First-principles data

CuF₈HgLi₂ in C2/m, No. 12; DFT-HSE06; calculated minimum vertical gap between the valence and conduction bands 2.16 eV; calculated electronic band gap E_g with SOC included 2.13 eV
BaCe2MnS5 in I4/mcm; DFT-HSE06; calculated minimum vertical gap between the valence and conduction bands 2.21 eV
H₂IO₂Y in P2₁/m, No. 11; DFT-HSE06; calculated minimum vertical gap between the valence and conduction bands 3.61 eV; calculated electronic band gap E_g with SOC included 3.39 eV; calculated direct band gap with SOC 3.39 eV
KO₅RuSr₂ in Immm, No. 71; DFT-HSE06; calculated minimum vertical gap between the valence and conduction bands 2.83 eV
Ba₃O₉Pu₂Sc in P3̄m1, No. 164; DFT-HSE06; calculated minimum vertical gap between the valence and conduction bands 2.79 eV
CoTiF6 in R-3; DFT-HSE06; calculated minimum vertical gap between the valence and conduction bands 3.96 eV
BrCo₂Na₅S₄ in I4mm, No. 107; DFT-HSE06; calculated minimum vertical gap between the valence and conduction bands 3.70 eV
Cl₈EuFe₂ in P2/c, No. 13; DFT-HSE06; calculated minimum vertical gap between the valence and conduction bands 1.18 eV
As₂Ge₃P in C2/m, No. 12; DFT-HSE06; calculated minimum vertical gap between the valence and conduction bands 1.11 eV; calculated electronic band gap E_g with SOC included 0.98 eV
Li₃P₁₁ in Cm, No. 8; DFT-HSE06; calculated minimum vertical gap between the valence and conduction bands 2.19 eV; calculated electronic band gap E_g with SOC included 1.80 eV
AgF₅Mg₂ in Cmcm, No. 63; DFT-HSE06; calculated minimum vertical gap between the valence and conduction bands 4.28 eV; calculated electronic band gap E_g with SOC included 4.23 eV
KO₈P₂U in R3̄, No. 148; DFT-HSE06; calculated minimum vertical gap between the valence and conduction bands 4.03 eV
CaCdF₆Mn in P4₂nm, No. 102; r²SCAN+U; calculated minimum vertical gap between the valence and conduction bands 3.03 eV
CsLaMgSe₃ in Cmcm, No. 63; DFT-HSE06; calculated minimum vertical gap between the valence and conduction bands 3.46 eV; calculated electronic band gap E_g with SOC included 3.23 eV; calculated direct band gap with SOC 3.34 eV
FNpSe₂Tl in P2₁/m, No. 11; DFT-HSE06; calculated minimum vertical gap between the valence and conduction bands 2.11 eV
CsTlBeBr4 in P21/m; DFT-HSE06; calculated minimum vertical gap between the valence and conduction bands 4.50 eV; calculated electronic band gap E_g with SOC included 4.10 eV; calculated direct band gap with SOC 4.14 eV
GeLi₄O₁₀SiV₂ in P4̄m2, No. 115; DFT-HSE06; calculated minimum vertical gap between the valence and conduction bands 3.91 eV
C₁₂H₁₄N₂O₄SZn in P1̄, No. 2; DFT-HSE06; calculated minimum vertical gap between the valence and conduction bands 3.34 eV; calculated electronic band gap E_g with SOC included 3.34 eV
BaNa₂O₄Sn in I4̄2m, No. 121; DFT-HSE06; calculated minimum vertical gap between the valence and conduction bands 4.20 eV; calculated electronic band gap E_g with SOC included 4.19 eV; calculated direct band gap with SOC 4.19 eV
CdZnTe2 in I-42d; GW (G₀W₀@r²SCAN); calculated minimum vertical gap between the valence and conduction bands 2.08 eV; quasiparticle renormalization factor Z at the VBM 0.78; CBM quasiparticle weight Z 0.80; calculated electronic band gap E_g with SOC included 1.83 eV; calculated direct band gap with SOC 1.83 eV
AsFrK₂ in Fm3̄m, No. 225; DFT-HSE06; calculated minimum vertical gap between the valence and conduction bands 1.29 eV; calculated electronic band gap E_g with SOC included 1.17 eV; calculated direct band gap with SOC 1.17 eV
B₃CsF₁₂Pb in Cm, No. 8; DFT-HSE06; calculated minimum vertical gap between the valence and conduction bands 8.54 eV; calculated electronic band gap E_g with SOC included 7.26 eV; calculated direct band gap with SOC 7.26 eV
Ag₂BaBr₈Os in P1̄, No. 2; DFT-HSE06; calculated minimum vertical gap between the valence and conduction bands 1.38 eV
Sr2AuAs in R-3m; DFT-HSE06; calculated minimum vertical gap between the valence and conduction bands 0.90 eV; calculated electronic band gap E_g with SOC included 0.38 eV; calculated direct band gap with SOC 0.78 eV